First-principles data

When the first intermediate in the aqueous cleavage of the Si-N bond of Si(CH3)2(NH2)-NHSiH3 (a cluster model of SiCN) by acid hydrolysis with H3O⁺ (3 further explicit waters, etchant at 1 mol/L, associative path; at this point: adduct) is calculated with ωB97M-V/SMD//B3LYP-D4, the Si–N(leaving group) Wiberg bond index is 0.73, the q_IAO(central Si) is 1.59 e, the IAO partial charge of the leaving nitrogen atom is -1.14 e and the Si-O Wiberg bond order (new bond) is 0.54.
We ran r2SCAN+rVV10 on rescaled r2SCAN geometries on O trapped at a vacancy in Pt in Fm-3m (vacancies in equilibrium, under 1 bar each of H2O and H2, if no compound forms) (remark: not checked against measurements; run without spin, though r2SCAN would give the crystal moments) and found that its log10 of the equilibrium concentration of dissolved O in atoms per host atom at 100 °C is -47.3, its log10 of the equilibrium concentration of dissolved O in atoms per host atom at 400 °C is -26.8 and its log10 of the equilibrium concentration of dissolved O in atoms per host atom at 800 °C is -17.1.